Simulation summary

Sr2ZrSnO6 [Fm-3m]
functional: MACE-MPA-0 (machine-learned potential)
average volume per atom: 14 A^3/atom